DFT results

Ba2Ga (I4/mmm, tetragonal) by vdW-DF3-opt2 -> volume 41.0 Å3/atom